When rhombohedral manganous bromide in R-3 is calculated with r2SCAN+U+rVV10, the shear modulus is 11 GPa and the E is 28 GPa.

We ran r²SCAN on rhombohedral Ti2Ga2N in R-3m and found that its ρ_calc is 5.93 g cm⁻³, its ΔE vs. competing phases is 51 meV/atom, its atomisation energy per atom is 5.00 eV per atom and its DOS at E_F is 0.34 per eV per atom.

When rhombohedral ordered Hg0.25Zn0.75Se0.75S0.25 in R3m is calculated with r²SCAN, the ρ_calc is 5.89 g cm⁻³, the ΔE vs. competing phases is 34 meV/atom and the atomisation energy per atom is 2.63 eV per atom.

We ran r²SCAN on BaBiCuF7 in C2/m and found that its E_form is -2.86 eV per atom.

When orthorhombic Ti2VGa in Cmcm is calculated with PBEsol, the shear modulus is 56 GPa and the E is 148 GPa.

We ran r²SCAN on orthorhombic LaYMo2N6 in Pbcn and found that its E_form is -1.13 eV per atom.

When rhombohedral GeSi2Te3 in R3m is calculated with optB86b-vdW, the E_form is 0.03 eV per atom.

We ran PBEsol on NbFeSi in Pnma and found that its ρ_calc is 7.44 g cm⁻³ and its DOS at E_F is 0.84 per eV per atom.